Computed values

Nb3Te4 (C2/m) by HSE06 hybrid DFT => theoretical band-gap energy 0.00 eV; vs measured: Nb3Te4 (Nb3Te4 type, P63/m): band gap 0 eV (a metal, no gap)
ThKRbBr6 (P-31c) by r2SCAN+rVV10 => in-plane (ab) hole effective mass 13 m₀, hole effective mass along c 3.1 m₀
C17H19Co (P21) by r2SCAN+rVV10 => mean Bader basin volume V_Bader of Co 11.1 Å^3, mean Bader basin volume V_Bader of C 10.4 Å^3, mean Bader basin volume V_Bader of H 6.9 Å^3
WTl2RbCl8 (P2/m) by HSE06 hybrid DFT => max. abs. magnetic moment per W atom (within atomic spheres) 0.62 μB